Calculated properties

W₄Si₈N₁₆F (space group P-6m2, #187) / r2SCAN / ρ_calc 6.48 g/cm3 / formation energy with respect to competing phases 68 meV per atom / cohesive energy (E_coh) 6.18 eV atom⁻¹ / electronic density of states at the Fermi level N(EF) 0.09 per eV per atom
PbSb₂(AsPO₇)₂(PO₄)₂ (space group R-3, #148) / r²SCAN+rVV10 / ρ_calc 4.26 g/cm3 / cohesive energy (E_coh) 4.70 eV atom⁻¹
MgRhIr₂O₈ (space group Immm, #71) / r2SCAN / ρ_calc 8.39 g/cm3 / formation energy with respect to competing phases -6 meV per atom / cohesive energy (E_coh) 4.93 eV atom⁻¹ / electronic density of states at the Fermi level N(EF) 0.43 per eV per atom
TiTaFeCoAs₂ (space group Pmn2₁, #31) / r2SCAN / ρ_calc 9.25 g/cm3 / formation energy with respect to competing phases 36 meV per atom / cohesive energy (E_coh) 5.24 eV atom⁻¹
Ge₃Ir₂Te₃ (space group R-3, #148) / r²SCAN+rVV10 / ρ_calc 9.05 g/cm3 / formation energy with respect to competing phases -34 meV per atom / cohesive energy (E_coh) 4.75 eV atom⁻¹
Sc2Hf5NbN8 (space group P-3m1) / r2SCAN / ρ_calc 10.81 g/cm3 / formation energy with respect to competing phases 21 meV per atom / cohesive energy (E_coh) 7.22 eV atom⁻¹ / electronic density of states at the Fermi level N(EF) 0.22 per eV per atom
YNiSb₂ (space group P4/nmm, #129) / r²SCAN+U / ρ_calc 7.29 g/cm3 / electronic density of states at the Fermi level N(EF) 0.46 per eV per atom
Zr4Be2Ge6TeS (space group P4mm) / r2SCAN / ρ_calc 6.54 g/cm3 / formation energy with respect to competing phases 73 meV per atom / cohesive energy (E_coh) 4.92 eV atom⁻¹ / electronic density of states at the Fermi level N(EF) 0.11 per eV per atom
Al3BC3 (space group P63/mmc) / r2SCAN / ρ_calc 2.67 g/cm3 / formation energy with respect to competing phases 6 meV per atom / cohesive energy (E_coh) 5.90 eV atom⁻¹ [experiment: Al3BC3 (phase not stated): density = 2.58 g/cm³ (ceramic)]
SrInNb₂O₆ (space group Fm-3m, #225) / r2SCAN / ρ_calc 6.10 g/cm3 / formation energy with respect to competing phases 155 meV per atom / cohesive energy (E_coh) 6.07 eV atom⁻¹ / electronic density of states at the Fermi level N(EF) 0.19 per eV per atom
CaB₂O₄ (space group I422, #97) / r2SCAN / ρ_calc 2.44 g/cm3 / cohesive energy (E_coh) 6.28 eV atom⁻¹ [experiment: CaB2O4 (calciborite, Pccn): density = 2.885 g/cm³ (X-ray density)]
LiNiSn (space group Pnma, #62) / r2SCAN / ρ_calc 6.06 g/cm3 / formation energy with respect to competing phases 29 meV per atom / electronic density of states at the Fermi level N(EF) 0.39 per eV per atom
K₈Zr₁₈N₂₇ (space group P-3m1, #164) / r2SCAN / ρ_calc 5.02 g/cm3 / formation energy with respect to competing phases 18 meV per atom / cohesive energy (E_coh) 6.04 eV atom⁻¹ / electronic density of states at the Fermi level N(EF) 0.28 per eV per atom
CaMgCu₂Al₂ (space group Cmmm, #65) / PBEsol / ρ_calc 3.80 g/cm3 / formation energy with respect to competing phases 53 meV per atom / electronic density of states at the Fermi level N(EF) 0.46 per eV per atom
BaCaY₂F₁₀ (space group Cc, #9) / r²SCAN+rVV10 / ρ_calc 4.76 g/cm3 / formation energy with respect to competing phases 18 meV per atom / cohesive energy (E_coh) 6.00 eV atom⁻¹
NaB₄C₂N₃ (space group C2/c, #15) / r2SCAN / ρ_calc 1.90 g/cm3 / formation energy with respect to competing phases 15 meV per atom / cohesive energy (E_coh) 6.43 eV atom⁻¹
ordered In₀.₅Al₀.₅Se (space group I4/mcm, #140) / r²SCAN+rVV10 / ρ_calc 4.91 g/cm3 / formation energy with respect to competing phases 50 meV per atom / cohesive energy (E_coh) 3.73 eV atom⁻¹
Ti₅Ga₄ (space group P6₃/mcm, #193) / r2SCAN / ρ_calc 5.98 g/cm3 / formation energy with respect to competing phases 18 meV per atom / cohesive energy (E_coh) 4.36 eV atom⁻¹ / electronic density of states at the Fermi level N(EF) 0.84 per eV per atom
Ba3SrTe2Se2 (space group R-3m) / r²SCAN+rVV10 / ρ_calc 5.00 g/cm3 / formation energy with respect to competing phases 32 meV per atom / cohesive energy (E_coh) 4.60 eV atom⁻¹
Ba₂Hf₆N₉ (space group P-1, #2), no spin / r2SCAN / ρ_calc 9.73 g/cm3 / cohesive energy (E_coh) 6.79 eV atom⁻¹ / electronic density of states at the Fermi level N(EF) 0.17 per eV per atom
LuYO₃ (space group P6₃/mmc, #194) / r2SCAN / ρ_calc 7.08 g/cm3 / formation energy with respect to competing phases 75 meV per atom / cohesive energy (E_coh) 7.18 eV atom⁻¹
CuTcO₄ (space group I-4, #82) / r2SCAN / ρ_calc 3.03 g/cm3 / cohesive energy (E_coh) 4.84 eV atom⁻¹
matlockite-type BiOI / r²SCAN+rVV10 / ρ_calc 7.94 g/cm3 / formation energy with respect to competing phases -45 meV per atom / cohesive energy (E_coh) 3.38 eV atom⁻¹ [experiment: density = 7.922 g/cm³]
Hf₂TiO₃N₂ (space group Cmc2₁, #36) / r2SCAN / ρ_calc 7.65 g/cm3 / formation energy with respect to competing phases 85 meV per atom / cohesive energy (E_coh) 7.27 eV atom⁻¹
FeAl2Te (space group P4/nmm) / r2SCAN / ρ_calc 4.94 g/cm3 / formation energy with respect to competing phases 164 meV per atom / cohesive energy (E_coh) 3.75 eV atom⁻¹ / electronic density of states at the Fermi level N(EF) 0.38 per eV per atom
Ba₂PdGaSi₂ (space group Pmm2, #25) / optB88-vdW / ρ_calc 5.27 g/cm3 / formation energy with respect to competing phases 30 meV per atom / electronic density of states at the Fermi level N(EF) 0.38 per eV per atom
Ni₆IrAl₆Si₂ (space group R3m, #160), no spin / r2SCAN / ρ_calc 6.83 g/cm3 / cohesive energy (E_coh) 5.03 eV atom⁻¹ / electronic density of states at the Fermi level N(EF) 0.394 per eV per atom
KZr₂Se₃S (space group Cmcm, #63) / r²SCAN+rVV10 / ρ_calc 4.00 g/cm3 / formation energy with respect to competing phases 101 meV per atom / cohesive energy (E_coh) 5.03 eV atom⁻¹ / electronic density of states at the Fermi level N(EF) 0.23 per eV per atom
Nb₂SnB₃ (space group Cmmm, #65) / r2SCAN / ρ_calc 7.35 g/cm3 / formation energy with respect to competing phases 85 meV per atom / cohesive energy (E_coh) 6.38 eV atom⁻¹ / electronic density of states at the Fermi level N(EF) 0.29 per eV per atom
Ba₄Au₂Sc₂HfO₈ (space group C2/m, #12) / r2SCAN / ρ_calc 7.46 g/cm3 / cohesive energy (E_coh) 6.10 eV atom⁻¹
La₄Pd₂ThTe₈ (space group I-4, #82) / r²SCAN+rVV10 / ρ_calc 7.18 g/cm3 / formation energy with respect to competing phases 28 meV per atom / cohesive energy (E_coh) 5.03 eV atom⁻¹
211 MAX phase Ti₂AlC / r2SCAN / ρ_calc 4.03 g/cm3 / formation energy with respect to competing phases -13 meV per atom / cohesive energy (E_coh) 5.94 eV atom⁻¹ / electronic density of states at the Fermi level N(EF) 0.31 per eV per atom [experiment: density = 4.1 g/cm³ (211 MAX phase)]